DFT results

compound & system & theory & remark & result \\
\hline
non-crystalline Al$_{2}$HfO$_{5}$ & Ba-for-Al substitution ($\mathrm{Ba_{Al}}$), averaged over sites & HSE06 & this method failed its lab check; a learned potential made the glass & (0/−) charge transition level above the VBM 1.25 eV; (0/−) charge transition level below the CBM 4.48 eV \\
non-crystalline (La$_{0.54}$Al$_{0.46}$)$_{2}$O$_{3}$ & - & r2SCAN+rVV10 & a learned potential made the glass & site-averaged Al Born charge 2.66 e; site-averaged La Born charge 3.98 e; site-averaged O Born charge -2.24 e \\